Simulation summary

monoclinic cobalt metaborate (CoB₂O₄) [C2/c, monoclinic] was studied in PBEsol+SOC (remark: not the ground state), where its largest spin moment on one atom equals 2.600 μB and its largest orbital moment on one atom, in size equals 0.141 μB. orthorhombic GaAl₂As₃ [C222₁, orthorhombic] was studied in DFT (PBEsol) (remark: doubtful), where its mean electron mass equals 0.14 electron masses. Within r2SCAN meta-GGA, TiCo2Ni [P4/mmm] (remark: doubtful) is found to have a lattice constant a of 3.540 Å, a lattice constant c of 3.688 Å, a density of 8.062 g/cm³ and a mean distance to the nearest neighbour of 2.504 Å. Within DFT (PBEsol), orthorhombic MgZn₂O₃ [Imm2, orthorhombic] is found to have a volume of 12 Å³ per atom.